Within rev-vdW-DF2+SOC, Ce$_2$PdPt$_5$Al$_4$ (space group Cmmm, no. 65) (remark: doubtful) is found to have an average DOS within approximately ±0.4 eV of the Fermi level of 1.637 states/eV per atom.